First-principles data

Crystal  Space group  Method  Theoretical VBM–CBM gap [eV]
InGaAl3P5  R3m  DFT-r2SCAN  1.5